Formula  Space group  Theory  Calculated direct gap Eg,dir [eV]
SiMoN₂H₄  Amm2  HSE06@PBE  2.864
ilmenite-type MgSnO3  R-3  HSE06@PBE  4.599